{"formula": "diamond cubic silicon", "sg": "#227", "case": "pair made of substitutional boron and substitutional nitrogen", "xc": "HSE06 hybrid DFT", "spin magnetic moment in the 0 charge state [μB]": 0, "spin magnetic moment in the -1 charge state [μB]": 1}
{"formula": "sapphire (alumina)", "case": "calcium-on-aluminum substitution", "xc": "HSE06 hybrid DFT", "remark": "another spin is within 0.1 eV", "spin magnetic moment in the +2 charge state [μB]": 3}